Simulation summary

Within PBEsol ΔSCF on r²SCAN+rVV10 geometries, a surface Si atom (bonded to H and 2 Si, and to Mo of the adsorbate; 1.5 Å below the adsorbate-free surface's top heavy atom) beside reacted MoO2Cl2 (inserted into a surface Si-Si bond) on Si(100)-(2×1):H,OH with one of each on every dimer and all OH along the same edge of the row (coverage 0.85 per nm²) (remark: its lab check passed, but had no case like this; other products may be lower) is found to have a core-level Si 2p3/2 binding energy (from the vacuum level of the adsorbate-free surface, calibrated to one measured line) of 103.77 eV and a core-level Si 2p3/2 binding-energy shift (relative to the substrate's own line) of 0.06 eV.